Within r2SCAN+rVV10 with HSE06 band edges, an interstitial H atom (H_{i}) in Nb2PS10 (#18) (at the chemical potential limit most favorable to the defect) (remark: further charges may be stable) is found to have a formation energy at the VBM for charge state +1 of 0.89 eV and a formation energy at the VBM for charge state -1 of 1.64 eV.

Within r2SCAN meta-GGA, the (001) Ir2SrBa3O9 surface (#15) (half a layer of BaO termination above O and Ir) is found to have an electron work function of 3.8 eV.